Within DFT (r2SCAN), Mg,Ta-codoped polar orthorhombic HfO2 (Pca2₁) with 3.12% Mg and 6.25% Ta on the cation sites (stress-free, one quasi-random Hf29Ta2MgO64 cell, single domain, axis 1 the long one and 3 along the polarization as counted from fluorite) (remark: not checked against measurements) is found to have a piezoelectric stress constant e33 of -1.31 C/m2, a piezoelectric stress constant e31 of -2.04 C/m2, a piezoelectric stress constant e32 of -1.49 C/m2, a piezoelectric stress constant e15 of -0.33 C/m2 and a piezoelectric stress constant e24 of 0.62 C/m2.
Within r²SCAN+rVV10, polar orthorhombic (Pca21) Hf0.5Zr0.5O2 with Mg on 6.25% of the cation sites and Nb on 12.5% of the cation sites (stress-free, one quasi-random Hf13Zr13Nb4Mg2O64 cell, single domain, axis 1 the long one and 3 along the polarization as counted from fluorite) (remark: not checked against measurements) is found to have a piezoelectric stress constant e33 of -1.57 C/m2, a piezoelectric stress constant e31 of -2.24 C/m2, a piezoelectric stress constant e32 of -1.84 C/m2, a piezoelectric stress constant e15 of -0.29 C/m2 and a piezoelectric stress constant e24 of 0.70 C/m2.
lithium- and gallium-codoped wurtzite ZnO, with 16.7% and 16.7% of cation sites occupied, respectively (stress-free, one quasi-random Zn32Li8Ga8O48 cell, single domain) was studied in DFT (r2SCAN) (remark: not checked against measurements), where its piezoelectric stress constant e33 equals 1.24 C/m2, its piezoelectric stress constant e31 equals -0.55 C/m2, its piezoelectric stress constant e15 equals -0.47 C/m2 and its e31,f piezoelectric coefficient of a substrate-clamped film equals -1.14 C/m2.
Within hybrid DFT (HSE06), Pca2₁ Hf0.75Zr0.25O2 with 6.25% Gd on cation sites, compensated by vacancies on 1.56% of O sites (stress-free, one quasi-random Hf23Zr7Gd2O63 cell, single domain, axis 1 the long one and 3 along the polarization as counted from fluorite) (remark: not checked against measurements) is found to have a piezoelectric stress constant e33 of -1.25 C/m2, a piezoelectric stress constant e31 of -1.65 C/m2, a piezoelectric stress constant e32 of -1.44 C/m2, a piezoelectric stress constant e15 of -0.28 C/m2 and a piezoelectric stress constant e24 of 0.54 C/m2.
Within r²SCAN+rVV10, calcium- and tin-codoped wurtzite GaN, with 4.17% and 4.17% of cation sites occupied, respectively (stress-free, one quasi-random Ga44Ca2Sn2N48 cell, single domain) (remark: not checked against measurements) is found to have a piezoelectric stress constant e33 of 0.88 C/m2, a piezoelectric stress constant e31 of -0.46 C/m2, a piezoelectric stress constant e15 of -0.33 C/m2 and an e31,f piezoelectric coefficient of a substrate-clamped film of -0.71 C/m2.
polar orthorhombic Hf0.5Zr0.5O2 doped with 3.12% Ca (cation-site basis) with both compensating (1.56%) and uncompensated (1.56%) vacancies on the O sites (stress-free, one quasi-random Zr16Hf15CaO62 cell, single domain, axis 1 the long one and 3 along the polarization as counted from fluorite) was studied in DFT (r2SCAN) (remark: not checked against measurements), where its piezoelectric stress constant e33 equals -0.95 C/m2, its piezoelectric stress constant e31 equals -1.21 C/m2, its piezoelectric stress constant e32 equals -1.24 C/m2, its piezoelectric stress constant e15 equals -0.06 C/m2 and its piezoelectric stress constant e24 equals 0.79 C/m2.
Y,V-codoped polar orthorhombic HfO2 (Pca2₁) with 6.25% Y and 6.25% V on the cation sites (stress-free, one quasi-random Hf28Y2V2O64 cell, single domain, axis 1 the long one and 3 along the polarization as counted from fluorite) was studied in hybrid DFT (HSE06) (remark: not checked against measurements; functionals disagree widely), where its piezoelectric stress constant e33 equals -1.82 C/m2.
Within DFT-PBEsol, wurtzite ZnO containing 8.33 at.% beryllium relative to total cations ((0001) film at +3% biaxial strain, one quasi-random Zn44Be4O48 cell, single domain) (remark: not checked against measurements) is found to have a piezoelectric stress constant e33 of 1.69 C/m2, a piezoelectric stress constant e31 of -0.37 C/m2, a piezoelectric stress constant e15 of -0.36 C/m2 and an e31,f piezoelectric coefficient of a substrate-clamped film of -1.34 C/m2.
Within DFT (LDA), polar orthorhombic (Pca21) Hf0.75Zr0.25O2 with Ge on 6.25% of the cation sites (stress-free, one quasi-random Hf23Zr7Ge2O64 cell, single domain, axis 1 the long one and 3 along the polarization as counted from fluorite) (remark: not checked against measurements) is found to have a piezoelectric stress constant e33 of -1.70 C/m2, a piezoelectric stress constant e31 of -1.97 C/m2, a piezoelectric stress constant e32 of -1.67 C/m2, a piezoelectric stress constant e15 of -0.34 C/m2 and a piezoelectric stress constant e24 of 0.86 C/m2.
Within DFT-PBEsol, calcium- and zirconium-codoped wurtzite GaN, with 16.7% and 16.7% of cation sites occupied, respectively ((0001) film at +2% biaxial strain, one quasi-random Ga32Ca8Zr8N48 cell, single domain) (remark: not checked against measurements) is found to have a piezoelectric stress constant e33 of 1.99 C/m2, a piezoelectric stress constant e31 of -0.39 C/m2, a piezoelectric stress constant e15 of -0.17 C/m2 and an e31,f piezoelectric coefficient of a substrate-clamped film of -1.52 C/m2.